Calculated properties

Compound & Space group & System & Method & Result \\
\hline
tetragonal AuK5O2Po & P4/mmm & - & r²SCAN+rVV10 & me* (DOS) 1.5 m₀; NC (300 K) 4.4e+19 per cm³; gap to the next-higher conduction band 2.22 eV; hole effective mass mp* 3.1 m₀; valence-band density-of-states effective mass 4.4 m₀; effective density of states at the valence band edge at room temperature 2.3e+20 per cm³ \\
tetragonal Ca4MgPd3 & I4/mcm & - & r2SCAN & avg. Bader charge (Ca) 1.28 e; avg. Bader charge (Mg) 1.33 e; avg. Bader charge (Pd) -2.16 e \\
tetragonal Al2Co9Ta & P4/mmm & - & r²SCAN + SOC & magnetic anisotropy constant K -0.91 MJ/m³; magnetocrystalline energy -0.089 meV per magnetic atom; spin magnetization 1.12 T \\
monoclinic AlSb2Sr & C2/c & Sb-121 Mossbauer data & r²SCAN+rVV10 & mean isomer shift δ with respect to InSb 0.51 mm/s \\
orthorhombic F3OW & P212121 & - & r²SCAN+U & G 26.8 GPa; modulus of elasticity 64.7 GPa; Poisson's ratio (μ) 0.21; calculated density 6.52 g/cm^3; bulk modulus under hydrostatic loading 33.7 GPa; universal anisotropy factor AU 0.99 \\
tetragonal AmBi2BrO4 & P4/mmm & - & r2SCAN & avg. Bader charge (Bi) 1.86 e; avg. Bader charge (Am) 2.13 e; avg. Bader charge (O) -1.28 e; avg. Bader charge (Br) -0.72 e \\
RhAu5 & Cm & - & r2SCAN & avg. Bader charge (Rh) 0.16 e; avg. Bader charge (Au) -0.03 e \\
CoSbAs & Pmn21 & - & r2SCAN & shortest Co–As distance 2.35 angstrom; shortest Co–Sb distance 2.52 angstrom \\
BaZn2Si2 & I4/mmm & - & r2SCAN & mean ε2 over 800–2500 nm (interband only, no Drude term) 12 \\
orthorhombic GaNTa3 & Cmcm & - & r2SCAN & volume-normalized absorption cross section of a small nanosphere in water (400–700 nm) 12 μm²/μm³; volume-normalized absorption cross section of a small nanosphere in water (700–1350 nm) 4.3 μm²/μm³ \\
monoclinic GePd3Sn2 & P21/m & - & r2SCAN & ρλ figure of merit along the worst transport axis 31.7 ×10⁻¹⁶ Ω m² \\
monoclinic C2Mn17Sc2 & C2/m & - & r2SCAN & C magnetic moment -0.11 μ_B \\
K2Pb(SO4)2 & R-3m & - & r²SCAN shifted to the HSE06 gap + SOC & direct absorption edge (α = 1 μm⁻¹) 5.59 eV; computed absorption onset relative to the band gap 0.25 eV; direct absorption edge (α = 10 μm⁻¹) 5.59 eV; direct absorption coefficient at 589 nm 0.00 per μm; theoretical maximum power conversion efficiency of a 0.5 μm thick solar cell from direct absorption 0.0 % \\
orthorhombic Fe2O5Sr3 & Cmmm & - & r²SCAN+U & c-axis electron effective mass 0.23 m₀; effective mass of electrons along the crystallographic a axis 0.75 m₀ \\
triclinic CoLa3Sn & P-1 & - & r2SCAN & formation energy -0.4 eV per atom \\
trigonal Ba3CaN6Tc2 & P-3m1 & - & r2SCAN & electron effective mass in the ab plane 1.4 m₀; c-axis electron effective mass 1.4 m₀ \\